Calculated properties

Task: estimate the r2SCAN+rVV10 result for CsRb₂I₆Br (C2/m).
Answer: E_form -1.08 eV/atom